[PET-OMat-S (machine-learned potential)] Co2WSi2 (I4/mmm), Ti substituting for W, 1 in 5: ΔE_sub = -2.4 eV
[HSE06] CaGa4O7 (C2/c), Ru substituting for Ga (site 2 of 2), 1 in 16: ΔE_sub = 4.7 eV
[MACE-MPA-0 (machine-learned potential)] Sr2Ag3AlSn4 (C222, #21), substitutional potassium impurity at the strontium site, 1 of 6 replaced: ΔE_sub = 1.1 eV
[MACE-MPA-0 (machine-learned potential)] Ir4Zn3Si (I4/mmm, #139), substitutional copper impurity at the zinc site (14-fold site), 1 of 12 replaced: ΔE_sub = 0.8 eV
[r²SCAN+SOC] Sc4Ir7Ge6 (Im-3m), La substituting for Sc, 1 in 8: ΔE_sub = 0.9 eV
[HSE06] rocksaline MgMoN2, substitutional iron impurity at the molybdenum site, 1 of 8 replaced (remark: doubtful: it includes the strain energy of another functional's geometry): ΔE_sub = 4.0 eV
[r2SCAN] La2MnIr3Si4 (C222, #21), substitutional arsenic impurity at the silicon site (site 3 of 3), 1 of 12 replaced (remark: doubtful: it includes the strain energy of another functional's geometry): ΔE_sub = -0.2 eV
[r2SCAN] NbMo5 (C2/m, #12), substitutional tungsten impurity at the niobium site, 1 of 6 replaced (remark: doubtful): ΔE_sub = 0.2 eV